{"formula": "ordered TaNbCTe0.5S0.5", "sg": "Pmm2", "case": "+3% uniaxial strain along [010]", "xc": "revPBE", "volume [A^3/atom]": 15.3}